Calculated properties

Task: estimate the r2SCAN+U result for Cu3VO6 (Cmc21).
Answer: bulk modulus K 59 GPa

Task: estimate the r²SCAN result for Pt₈Pd₂As₃Se₅ (P1).
Answer: bulk modulus K 142 GPa

Q: What does r2SCAN+rVV10 give for PbCaSe₂ (P4/mmm)?
A: The bulk modulus K is 54 GPa.

Q: What does r²SCAN give for YLaSb₂Se₆ (P2₁/c)?
A: The bulk modulus K is 29 GPa.

Q: What does r²SCAN give for Nb8MoC9 (P-31m)?
A: The bulk modulus K is 315 GPa.

Q: What does r2SCAN+rVV10 give for Mg2TeS (Pna21)?
A: The bulk modulus K is 49 GPa.

Task: estimate the r²SCAN result for YBe3O3F3 (R3).
Answer: bulk modulus K 125 GPa

Q: What does r2SCAN+U give for Ni(BrO3)2 (Pa-3)?
A: The bulk modulus K is 38 GPa.